First-principles data

pristine Cu(111), intact adsorbed Al2Cl6, coverage 1.14 × 10¹⁴ cm⁻² by r2SCAN on r2SCAN+rVV10 geometries (remark: partly dissociated, with a bond stretched by over 18%; at best metastable, as a reacted form is lower) => work function with the adsorbate 5.47 eV
clean TiN(100), intact adsorbed CH2F2, coverage 0.86 × 10¹⁴ cm⁻² by r2SCAN on r2SCAN+rVV10 geometries => work function with the adsorbate 2.15 eV
O(2×1)/Mo(110) with threefold-hollow adsorption at θ_O = 0.5, reacted Zr(NEtMe)4 (split into C9H24N3Zr (on Mo and O) and C3H8N (on Mo)), coverage 0.55 × 10¹⁴ cm⁻² by r2SCAN on r2SCAN+rVV10 geometries (remark: other products may be lower) => work function with the adsorbate 3.81 eV
Pt(111), with a quarter layer of O in fcc hollows (2×2), reacted pyridine (split into C5H4N (on O and Pt) and H (on Pt)), coverage 0.94 per nm² by r2SCAN on r2SCAN+rVV10 geometries (remark: other products may be lower) => work function with the adsorbate 4.81 eV
O(2×1)/W(110) with threefold-hollow adsorption at θ_O = 0.5, adsorbed product of the step Hf(NMe2)4 → Hf(NMe2)3* + NMe2*, coverage 0.88 × 10¹⁴ cm⁻² by r2SCAN on r2SCAN+rVV10 geometries (remark: the product may have lower forms) => work function with the adsorbate 3.63 eV
Ir(111)-(2×2)-O (θ = 1/4, fcc sites), intact adsorbed tBuOH, coverage 0.98 × 10¹⁴ cm⁻² by r2SCAN on r2SCAN+rVV10 geometries => work function with the adsorbate 4.61 eV